- OH,H-passivated AlN(10-10) (1 OH per outermost Al, 1 H per outermost N), recoil ejection of Al from the surface, Al atom 3.09 Å below the topmost atom, with 4 Al-N bonds to the surface, 24.74 eV recoil along the outward surface normal, 0.93 nm² cell, 0 K, single trajectory: r²SCAN molecular dynamics force pulling the Al back (at 33.95 fs) 3.44 eV/Å, force pulling the Al back (at 40.93 fs) 2.04 eV/Å, force pulling the Al back (at 48.95 fs) 2.81 eV/Å, force pulling the Al back (at 57.21 fs) 3.03 eV/Å, force pulling the Al back (at 68.11 fs) 2.40 eV/Å, force pulling the Al back (at 81.44 fs) 0.93 eV/Å